Calculated properties

SevenNet-0 (machine-learned potential) run on rhombohedral Zn2Al3 (R-3m) finished: C44 = 9.04 GPa, Poisson's ratio (Hill) = 0.415, aggregate compressional wave velocity V_P = 4.199 km s⁻¹, S-wave velocity of the polycrystalline material = 1.603 km s⁻¹, Debye temperature from elastic constants = 213.9 K
PET-MAD-S 1.6 (machine-learned potential) run on CaMg5Sb4 (P-3m1) finished: C44 = 20.13 GPa, Poisson's ratio (Hill) = 0.289, aggregate compressional wave velocity V_P = 4.203 km s⁻¹, S-wave velocity of the polycrystalline material = 2.288 km s⁻¹, Debye temperature from elastic constants = 252.5 K
MACE-MPA-0 (machine-learned potential) run on rhombohedral CaPdP2O6 (R3) (remark: doubtful: the cell is unstable against strain in DFT) finished: C44 = 2.01 GPa, Poisson's ratio (Hill) = 0.325
HSE06 hybrid DFT run on MnNi2Al3 (P4/mmm) (remark: doubtful) finished: C44 = 110.8 GPa, Poisson's ratio (Hill) = 0.245, aggregate compressional wave velocity V_P = 6.426 km s⁻¹, S-wave velocity of the polycrystalline material = 3.733 km s⁻¹, Debye temperature from elastic constants = 526.8 K